Simulation summary

We ran PBE on EuSiN2 (space group P21/c) and found that its elastic shear modulus is 32.6 GPa and its Young's modulus of elasticity is 88 GPa.
When silver mercury oxide (Ag$_2$HgO$_2$) (space group C2/m, No. 12) is calculated with r2SCAN+rVV10, the elastic shear modulus is 7 GPa and the Young's modulus of elasticity is 21 GPa.
When CsTlCl3 (space group Fm-3m) is calculated with r2SCAN+rVV10, the elastic shear modulus is 8 GPa and the Young's modulus of elasticity is 21 GPa.
We ran r2SCAN+rVV10 on thallium sesquichloride (Tl$_2$Cl$_3$) (space group R$\bar{3}$, No. 148) and found that its elastic shear modulus is 4 GPa and its Young's modulus of elasticity is 12 GPa.